{"compound": "ordered Mg0.75Zn0.25Se", "space_group": "R-3m", "method": "PBEsol", "formation energy per atom [eV/atom]": -1.04}
{"compound": "Mg2CdZn3S6", "space_group": "P3m1", "method": "PBEsol", "total (electronic + ionic) dielectric constant": 8.4}
{"compound": "Mg4GeSe5", "space_group": "I4/m", "system": "ε_biax = +1.5% in the (001) plane, all other strains zero", "method": "PBEsol", "total (electronic + ionic) dielectric constant": 65.7}
{"compound": "GaAl2B2N5", "space_group": "Imm2", "system": "4 GPa", "method": "r2SCAN", "remark": "without LO-TO splitting", "ω_max(Γ) [cm⁻¹]": 1013}